Computed values

LaPtSb in P3m1 by r²SCAN+rVV10 → wavelength (dip in reflectance) 620 nm, reflectance (dip in reflectance) 38 %
AlNiSi in R-3m by r²SCAN → field gradient Vzz (Al) -0.93 ×10²¹ V/m², field gradient's asymmetry (Al) 0.00, quadrupole coupling size (Al) 3.30 MHz, highest NQR line (Al) 0.990 MHz, field gradient Vzz (Si) 0.32 ×10²¹ V/m², field gradient's asymmetry (Si) 0.00
CoFe4Hf5 in P4/mmm by r²SCAN → mean Bader basin volume (Hf) 13.9 Å³, mean Bader basin volume (Fe) 17.1 Å³, mean Bader basin volume (Co) 17.3 Å³
C16H15NO3S2 in P-1 by r²SCAN+rVV10 → mean Bader charge (C) 0.03 e, mean Bader charge (H) 0.10 e, mean Bader charge (O) -1.31 e, mean Bader charge (N) -1.45 e, mean Bader charge (S) 1.71 e
β-NbH by r²SCAN → plasma frequency 5.68 eV, rms Fermi velocity 7.20 ×10⁵ m/s, resistivity times mean free path 11.6 ×10⁻¹⁶ Ω m², lowest plasma frequency 5.38 eV, highest plasma frequency 5.93 eV, resistivity times mean free path along best axis 10.7 ×10⁻¹⁶ Ω m²
Y2HfZrAs4 in P2/m by r²SCAN → mean Bader basin volume (Y) 15.3 Å³, mean Bader basin volume (Hf) 14.6 Å³, mean Bader basin volume (Zr) 14.7 Å³, mean Bader basin volume (As) 29.1 Å³
Ba3Sn8Bi in P3m1 by r²SCAN → width of hyperbolic range 0.00 eV, mean interband ε2 from 800 to 2500 nm 52
AuRbI3 in C2/m by r²SCAN+rVV10 → mean Bader charge (Rb) 0.85 e, mean Bader charge (Au) 0.06 e, mean Bader charge (I) -0.30 e
Mn4Te3Se in P-6m2 by r²SCAN → electron density of states mass 3.7 m_e, effective density of conduction states at 300 K 1.8e+20 per cm³, distance to the next conduction band of its spin 0.03 eV, hole mass 0.31 m_e, hole density of states mass 0.69 m_e, effective density of valence states at 300 K 1.4e+19 per cm³
SrCr3B4O12 in R32 by r²SCAN+U → net moment 0.40 μB per atom
SnMn4Ti in F-43m by r²SCAN → energy of formation -0.03 eV per atom
FeRu4ZnGa2 in P4/mmm by r²SCAN → states at the Fermi level 0.88 per eV per atom
BaK4P2S8 in Ibam by r²SCAN+rVV10 → electron mass (along c) 1.3 m_e, electron mass (along a) 4.8 m_e, electron mass (along b) 25 m_e
Ba3Ag2Si4 in C2/m by r²SCAN → nearest neighbours (Si–Si) 2.32 Å, nearest neighbours (Ag–Si) 2.55 Å, nearest neighbours (Ba–Si) 3.48 Å, nearest neighbours (Ba–Ag) 3.51 Å
SnZn2Ag8 in P2/m by r²SCAN → mean interband ε2 from 800 to 2500 nm 40
ZnCoHf2 in P4/mmm by r²SCAN → states at Fermi level with spin-orbit coupling 0.77 per eV per atom, cohesive energy with spin-orbit coupling 4.81 eV/atom
NiBa3Ge2O8 in P-3m1 by r²SCAN+U → distance to the next valence band of its spin 0.00 eV
Ac5O10Te2I3 in C2/m by r²SCAN → mean Bader basin volume (Ac) 22.7 Å³, mean Bader basin volume (Te) 20.8 Å³, mean Bader basin volume (I) 47.4 Å³, mean Bader basin volume (O) 15.5 Å³
Hf4FeSi in P4/mcc by r²SCAN → states at Fermi level with spin-orbit coupling 0.56 per eV per atom, cohesive energy with spin-orbit coupling 5.94 eV/atom
Mg2Pd21P6 in Fm-3m by r²SCAN → nearest neighbours (Pd–P) 2.34 Å, nearest neighbours (Pd–Pd) 2.65 Å, nearest neighbours (Mg–Pd) 2.76 Å
YFe4Zn in F-43m by r²SCAN → energy of formation 0.06 eV per atom
PaLaS3 in Pnma by r²SCAN → volume 23.9 Å³ per atom
W2GdLiO8 in P-1 by r²SCAN → quadrupole coupling size (Gd) 203 MHz, highest NQR line (Gd) 110 MHz
CaZrSi6O15·2H2O in C2/m by r²SCAN → electrons per atom (filled shells, O 2p) 5.2, band centre from the valence band top (filled shells, O 2p) -2.83 eV
C28H22N2Nd2O18 in P-1 by r²SCAN+rVV10 → elastic constant (C11) 54.1 GPa, elastic constant (C12) 25.9 GPa, elastic constant (C13) 22.9 GPa, elastic constant (C22) 41.7 GPa, elastic constant (C23) 21.2 GPa, elastic constant (C33) 70.6 GPa
RuLu3 in Pnma by r²SCAN → volume 24.2 Å³ per atom
Sc2ZrNiCu2Ga3 in Amm2 by r²SCAN → energy of formation -0.57 eV per atom
C13H13N3O3 in P21 by r²SCAN+rVV10 → energy above hull 210 meV/atom, cohesive energy 5.01 eV/atom, density 1.50 g/cm³
NbSr2N3 in Cmc2_1 by r²SCAN → energy above hull 0.0 meV/atom, cohesive energy 5.35 eV/atom, density 4.57 g/cm³
ZnAu6Cu5 in P2/m by r²SCAN → resistivity times mean free path along worst axis 9.36 ×10⁻¹⁶ Ω m²
Sc12Mg3Zr in P4/mmm by r²SCAN → net moment 0.00 μB per atom
Ba2PoO4 in I4/mmm by r²SCAN → volume 18.8 Å³ per atom